gas-phase reaction MoO2Br2 → MoOBr2 + O
functional: rev-vdW-DF2//PBE0-D3(BJ)
remark: not checked against measurements
ΔH_rxn at 298 K: 672.8 kJ mol⁻¹

gas-phase reaction MoHCl4 → MoCl3 + HCl
functional: r2SCAN-D4//PBE0-D3(BJ)
remark: not checked against measurements
heat of reaction at 298 K (ΔH, negative if exothermic): 66.5 kJ mol⁻¹

gas-phase protolysis Ti(N(CH3)2)4 + CH3OH → Ti(N(CH3)2)3(CH3O) + HN(CH3)2
functional: ωB97M-V//ωB97X-D3(BJ)
remark: this method missed its lab check on transition metals' reaction enthalpies
heat of reaction ΔH at 298 K: -61.8 kJ mol⁻¹
Gibbs free energy of the products relative to the reactants at 100 °C and 1 bar: -71.7 kJ mol⁻¹
Gibbs free energy of the products relative to the reactants at 200 °C and 1 bar: -73.8 kJ mol⁻¹
Gibbs free energy of the products relative to the reactants at 300 °C and 1 bar: -75.8 kJ mol⁻¹
Gibbs free energy of the products relative to the reactants at 400 °C and 1 bar: -77.6 kJ mol⁻¹

gas-phase reaction Zr(NEtMe)4 + H2S → Zr(NEtMe)3(SH) + HNEtMe
functional: ωB97M-V//PBE0-D3(BJ)
remark: not checked against measurements
heat of reaction at 298 K (ΔH, negative if exothermic): -48.5 kJ mol⁻¹
ΔG (298 K, 1 bar): -56 kJ mol⁻¹
ΔG (500 K, 1 bar): -64 kJ mol⁻¹
ΔG (700 K, 1 bar): -72 kJ mol⁻¹

gas-phase reaction Al(CH3CH(CH2)CH3)2(CH2CHCH2) → AlH(CH3CH(CH2)CH3)(CH2CHCH2) + CH3C(CH2)CH3
functional: CCSD(T)//PBE0-D3(BJ)
remark: the same calculation in ωB97M-V missed its lab check
ΔH_rxn at 298 K: 99.1 kJ mol⁻¹

gas-phase reaction CHCF → CHC + F
functional: PBE0-D3(BJ)
remark: not checked against measurements
ΔH_rxn at 298 K: 550.2 kJ mol⁻¹
entropy of reaction at 298 K and 1 bar: 140 J/(mol K)

gas-phase reaction SiH3Et → SiH2 + C2H6
functional: r2SCAN-D4//PBE0-D3(BJ)
heat of reaction at 298 K (ΔH, negative if exothermic): 237.8 kJ mol⁻¹

homogeneous gas reaction ReF6 + H → ReF5 + HF (abstraction by H)
functional: ωB97M-V//ωB97X-D3(BJ)
remark: this method missed its lab check on transition metals' reaction enthalpies; strong spin-orbit coupling is left out
heat of reaction ΔH at 298 K: -199.5 kJ mol⁻¹
Gibbs free energy of the products relative to the reactants at 100 °C and 1 bar: -217.8 kJ mol⁻¹
Gibbs free energy of the products relative to the reactants at 200 °C and 1 bar: -222.6 kJ mol⁻¹
Gibbs free energy of the products relative to the reactants at 300 °C and 1 bar: -227.1 kJ mol⁻¹
Gibbs free energy of the products relative to the reactants at 400 °C and 1 bar: -231.4 kJ mol⁻¹

protonolysis reaction NbF5(g) + HI(g) → NbF4I(g) + HF(g)
functional: PBE0-D3(BJ)//ωB97X-D3(BJ)
remark: the same calculation in ωB97M-V missed its lab check on transition metals' reaction enthalpies
heat of reaction ΔH at 298 K: 35.9 kJ mol⁻¹

gas-phase reaction C2H4 → C2H2 + H2
functional: r2SCAN+rVV10//PBE0-D3(BJ)
remark: not checked against measurements
ΔH_rxn at 298 K: 192.8 kJ mol⁻¹

gas-phase reaction Y(NEtMe)3 + NH3 → Y(NH2)(NEtMe)2 + HNEtMe
functional: ωB97M-V//PBE0-D3(BJ)
remark: not checked against measurements
heat of reaction at 298 K (ΔH, negative if exothermic): -2.1 kJ mol⁻¹
ΔG (298 K, 1 bar): -14 kJ mol⁻¹
ΔG (500 K, 1 bar): -25 kJ mol⁻¹
ΔG (700 K, 1 bar): -36 kJ mol⁻¹

gas-phase reaction Sr(OiPr)2 → SrH(OiPr) + Me2CO
functional: ωB97M(2)//PBE0-D3(BJ)
remark: not checked against measurements
heat of reaction at 298 K (ΔH, negative if exothermic): 211.0 kJ mol⁻¹

the gas-phase reaction Hf(OEt)4 → Hf(OH)(OEt)3 + C2H4
functional: ωB97M-V//PBE0-D3(BJ)
remark: not checked against measurements
heat of reaction at 298 K (ΔH, negative if exothermic): 60.5 kJ mol⁻¹
ΔG (298 K, 1 bar): 16 kJ mol⁻¹
ΔG (500 K, 1 bar): -18 kJ mol⁻¹
ΔG (700 K, 1 bar): -52 kJ mol⁻¹

the gas-phase oxidative addition Ir(C2H4)Cp + HCl → IrH(C2H4)CpCl
functional: PBE0-D3(BJ)//ωB97X-D3(BJ)
remark: the same calculation in ωB97M-V missed its lab check on transition metals' reaction enthalpies
heat of reaction ΔH at 298 K: -187.5 kJ mol⁻¹

gas-phase reaction Hf(NHtBu)(OMe)3 → Hf(NH2)(OMe)3 + Me2C=CH2
functional: ωB97M-V//PBE0-D3(BJ)
remark: not checked against measurements
heat of reaction at 298 K (ΔH, negative if exothermic): 68.6 kJ mol⁻¹
ΔG (298 K, 1 bar): 9 kJ mol⁻¹
ΔG (500 K, 1 bar): -34 kJ mol⁻¹
ΔG (700 K, 1 bar): -77 kJ mol⁻¹

protonolysis reaction NbI5(g) + CH3OH(g) → Nb(CH3O)I4(g) + HI(g)
functional: PBE0-D3(BJ)//ωB97X-D3(BJ)
remark: the same calculation in ωB97M-V missed its lab check on transition metals' reaction enthalpies
heat of reaction ΔH at 298 K: -38.7 kJ mol⁻¹

gas-phase reaction Pt(CH3)2(cod) → Pt(cyclo[CH2CH2CHCHCH2CHCHCH])(CH3) + CH4, cod: 1,5-cyclooctadiene
functional: optB88-vdW//PBE0-D3(BJ)
remark: not checked against measurements
ΔH_rxn at 298 K: 90.8 kJ mol⁻¹

gas-phase reaction CH3NHCHCH2 → CH2CHNH + CH3
functional: r2SCAN+rVV10//PBE0-D3(BJ)
ΔH_rxn at 298 K: 268.0 kJ mol⁻¹

gas-phase reaction IrH(PF3)4 → IrH(PF3)3 + PF3
functional: CCSD(T)//PBE0-D3(BJ)
remark: not checked against measurements
ΔH_rxn at 298 K: 161.0 kJ mol⁻¹

gas-phase reaction HfCp2Cl2 + cyclo[CH2SiH2CH2SiH2] → Hf(CH2SiH2CH2SiH2Cl)Cp2Cl, second reactant: a molecular model of a carbosilane ring of two Si; surface modeled: a low-k organosilicate
functional: ωB97M-V//ωB97X-D3(BJ)
remark: not checked against measurements
heat of reaction ΔH at 298 K: -16.6 kJ mol⁻¹
Gibbs free energy of the products relative to the reactants at 100 °C and 1 bar: 49.5 kJ mol⁻¹
Gibbs free energy of the products relative to the reactants at 200 °C and 1 bar: 68.4 kJ mol⁻¹
Gibbs free energy of the products relative to the reactants at 300 °C and 1 bar: 87.3 kJ mol⁻¹
Gibbs free energy of the products relative to the reactants at 400 °C and 1 bar: 106.2 kJ mol⁻¹

gas-phase abstraction Co(tmeda)Cl2 + SiH3 → Co(tmeda)Cl + SiH3Cl, tmeda: tetramethylethylenediamine
functional: PBE0-D3(BJ)//ωB97X-D3(BJ)
remark: the same calculation in ωB97M-V missed its lab check on transition metals' reaction enthalpies
heat of reaction ΔH at 298 K: -30.5 kJ mol⁻¹

gas-phase reaction Ti(OMe)4 + NH3 → Ti(NH2)(OMe)3 + MeOH
functional: CCSD(T)//PBE0-D3(BJ)
remark: not checked against measurements
heat of reaction at 298 K (ΔH, negative if exothermic): 65.8 kJ mol⁻¹

the gas-phase protolysis SiHCl3 + N2H4 → SiCl3NHNH2 + H2
functional: PW6B95-D3(BJ)//ωB97X-D3(BJ)
heat of reaction ΔH at 298 K: -63.3 kJ mol⁻¹

exchange reaction NbF5(g) + Al(N(CH3)2)3(g) → Nb(N(CH3)2)F4(g) + Al(N(CH3)2)2F(g)
functional: PBE0-D3(BJ)//ωB97X-D3(BJ)
remark: not checked against measurements
heat of reaction ΔH at 298 K: -63.0 kJ mol⁻¹